DFT results

| Crystal | Symmetry | Case | Method | Remark | Static permittivity | observed |
|---|---|---|---|---|---|---|
| Fr₂NbSeCl₅ | I4mm, tetragonal | uniaxial strain ε = -1.5% along [001] | r²SCAN | - | 6.4 | - |
| Hg₃Mg₄Se₇ | R3, rhombohedral | - | PBEsol | doubtful | 12.2 | - |
| InSeO₃F | P2₁/m, monoclinic | - | PBEsol | - | 8.7 | - |
| CuScS₂ | I-42d, tetragonal | - | r²SCAN | - | 10.3 | - |
| NaBi₂TaO₆ | R3, rhombohedral | ε_biax = +3% in the (10-10) plane | PBEsol | - | 27.6 | - |
| GeSi4C5 | R3m | - | PBEsol | - | 10.5 | - |
| Na₂CdSSe | Cm, monoclinic | - | r²SCAN | - | 10.8 | - |
| MgSe | P4₂/mnm, tetragonal | +1.6% equibiaxial strain in (100), other strain components zero | r²SCAN | - | 6.7 | - |
| CsRbBr2 | R-3m | at 3 GPa | PBEsol | - | 4.6 | - |
| MgAg₂TiSe₄ | I-4, tetragonal | - | r²SCAN | - | 10.6 | - |
| GaAl₂B₂N₅ | Cm, monoclinic | - | r²SCAN+D3(BJ)-ATM | - | 10.8 | - |
| CsPb₂F₅ | I4/mmm, tetragonal | - | r²SCAN | - | 19.3 | - |
| SrCO₃ | R3m, rhombohedral | - | PBEsol | - | 8.5 | SrCO3 (strontianite, Pnma): static permittivity = 8.85 (at 1 MHz) |
| GaAl₂N₃ | Imm2, orthorhombic | - | PBEsol | - | 9.0 | - |
| RbCdIrI₃BrCl₂ | P1, triclinic | - | PBEsol | - | 6.9 | - |
| NaLaSe2 | R-3m | - | r²SCAN | - | 13.9 | - |
| Na₂ScGaS₄ | I-4, tetragonal | - | r²SCAN | - | 7.6 | - |
| Na₂HgCl₄ | Cmmm, orthorhombic | - | r²SCAN+D3(BJ) | - | 6.3 | - |
| LaNbO4 | Cmc21 | - | r²SCAN | - | 190.1 | LaNbO4 (C2/c): static permittivity = 19.3 (ceramic, microwave frequency) |
| ZnAlAsO | Pca2₁, orthorhombic | - | r²SCAN+D3(BJ) | doubtful | 12.9 | - |
| scheelite-type ScVO₄ | - | - | r²SCAN | - | 21.8 | - |
| BeZn₃Te₄ | P-4m2, tetragonal | - | r²SCAN | - | 10.0 | - |
| Mg₂ZrO₄ | C2/m, monoclinic | - | PBEsol | - | 14.7 | - |
| tetragonal BaO₂ | - | - | PBEsol | - | 16.1 | static permittivity = 10.7 (C11, at 2 MHz) |
| CsRbHBr | R3m, rhombohedral | - | r²SCAN | - | 6.5 | - |
| Sr₂OPo | P4/nmm, tetragonal | - | PBEsol | - | 14.3 | - |
| BaGaAlTe₄ | P4/nbm, tetragonal | - | r²SCAN | - | 10.2 | - |
| HgSiF6 | R-3 | - | PBEsol | - | 7.2 | - |
| KNaCa₂I₂Br₄ | Amm2, orthorhombic | - | PBEsol | - | 8.4 | - |
| CaSn₂O₅ | C2/c, monoclinic | - | r²SCAN+D3(BJ)-ATM | - | 16.2 | - |
| Ba₂CdSe₂F₂ | P-4m2, tetragonal | - | PBEsol | - | 12.2 | - |
| Ba₂LaAgF₈ | I4/mmm, tetragonal | - | PBEsol | - | 11.4 | - |